- LiBeP (space group P4/nmm), point defect S_P, at the allowed chemical potentials that minimize its formation energy: r²SCAN with HSE06 band edges formation energy at the VBM for charge state +1 0.04 eV, formation energy at the VBM for charge state 0 1.79 eV, formation energy at the VBM for charge state -1 4.23 eV
- beta-magnesium pyrophosphate, point defect Sc_Mg: r²SCAN with HSE06 band edges trap level Et − Ev (+/0) 5.96 eV, trap depth Ec − Et (+/0) 1.54 eV
- Zr₈Si(100) slab (space group I4/mmm), top layer Zr, then 2 Zr: DFT (r2SCAN) scalar surface stress ½ Tr f (positive if tensile) 2.6 N/m
- wurtzite gallium nitride, S_N-C_Ga pair: hybrid DFT (HSE06) (remark: the host may rearrange around C_Ga–S_N(0)) magnetic moment (q = 0) 0 Bohr magnetons